Calculated properties

At the DFT (PBEsol) level, B3N2P (Imm2) (+3.6% biaxial strain in the (100) plane, other dimensions held) shows an energy relative to the unstrained cell of 43.35 meV/atom and a mean in-plane stress, positive in tension of 23.50 GPa.